First-principles data

Compound & Case & Method & Remark & Eth (thermochemical, 0 K) [eV] \\
\hline
gas-phase dissociative ionization e⁻ + PH2(OtBu) → PH(OtBu) + H⁺ + 2 e⁻ & - & r²SCAN-D4//ωB97X-D3(BJ) & not checked against measurements & 16.69 \\
dipolar dissociation (DD) channel e⁻ + TiCl(NH₂)₃ → Cl⁻ + [Ti(NH₂)₃]⁺ + e⁻ (gas phase) & - & ωB97M-V//ωB97X-D3(BJ) & not checked against measurements & 7.28 \\
the gas-phase dissociative ionization e⁻ + MoCp(NH2) → MoCp + NH2⁺ + 2 e⁻ & - & ωB97M-V//ωB97X-D3(BJ) & not checked against measurements & 15.35 \\
gas-phase dissociative ionization e⁻ + ZrCl(OMe)2 → Zr(OMe)2 + Cl⁺ + 2 e⁻ & - & PBE0-D3(BJ)//ωB97X-D3(BJ) & not checked against measurements; a ground state's spin is unsure & 18.43 \\
dissociative electron attachment to gas-phase MoO₂S yielding O⁻ and MoOS & - & B2GP-PLYP-D3(BJ)//ωB97X-D3(BJ) & not checked against measurements & 4.74 \\
gas-phase dissociative ionization e⁻ + VO(OiPr) → V(OiPr) + O⁺ + 2 e⁻ & - & CCSD(T)//ωB97X-D3(BJ) & not checked against measurements; a large triples correction & 20.22 \\
gas-phase dissociative ionization e⁻ + Ir(C5Me5)(CO)2 → Ir(CO)2 + C5Me5⁺ + 2 e⁻ & - & ωB97M-V//ωB97X-D3(BJ) & not checked against measurements & 10.91 \\
gas-phase ion-pair formation e⁻ + C2H3F → CHF=CH⁺ (rearranged) + H⁻ + e⁻ & parent molecule: fluoroethylene & ωB97M-V//ωB97X-D3(BJ) & not checked against measurements & 12.67 \\
gas-phase electron-impact dissociative ionization Sr(allyl) + e⁻ → Sr⁺ + allyl + 2e⁻ & - & CCSD(T)//ωB97X-D3(BJ) & not checked against measurements & 7.18 \\
dipolar dissociation (DD) channel e⁻ + SiHFBrI → I⁻ + [SiHFBr]⁺ + e⁻ (gas phase) & - & CCSD(T)//ωB97X-D3(BJ) & not checked against measurements & 8.13 \\
gas-phase dissociative electron attachment e⁻ + GeCl2(OEt) → GeCl(OEt) + Cl⁻ & - & B2GP-PLYP-D3(BJ)//ωB97X-D3(BJ) & not checked against measurements & -1.70 \\
dissociative electron attachment to gas-phase CH₂(SiCl₃)₂ yielding Cl⁻ and SiCl₃CH₂SiCl₂ & parent molecule: bis(trichlorosilyl)methane & B2GP-PLYP-D3(BJ)//ωB97X-D3(BJ) & not checked against measurements & 1.19 \\
neutral THF loss from gaseous GaBr₃(thf) upon electron attachment to give GaBr₃⁻ & thf: tetrahydrofuran & r²SCAN-D4//ωB97X-D3(BJ) & not checked against measurements & -1.00 \\
the gas-phase dissociative ionization e⁻ + LiCl → Li⁺ + Cl + 2 e⁻ & - & CCSD(T)//ωB97X-D3(BJ) & not checked against measurements & 10.16 \\
the gas-phase dissociative ionization e⁻ + 1,3-C4F6 → CF2CFCCF2⁺ + F + 2 e⁻ & parent molecule: hexafluoro-1,3-butadiene & CCSD(T)//ωB97X-D3(BJ) & - & 13.05 \\
the gas-phase dissociative electron attachment e⁻ + ZrClI → ZrI⁻ + Cl & - & r²SCAN-D4//ωB97X-D3(BJ) & not checked against measurements & 4.25 \\